Task: estimate the r2SCAN on r2SCAN+rVV10 geometries result for an N atom (in C8H24N4Ta; bonded to 2 C and Ta, and to Al of the surface; one of 2 alike) of reacted Ta(NMe2)5 (split into C8H24N4Ta (on Al and O) and C2H6N (on Al)) on pristine α-Al2O3(0001) (surface concentration Γ = 0.73 nm⁻²) (remark: other products may be lower).
Answer: N Bader charge (ground state) -1.42 e, QTAIM charge of N in the presence of the core hole, including the hole's charge -1.28 e and number of electrons gained by the adsorbate on core-hole formation from Bader analysis, which overestimates the charge transfer 0.15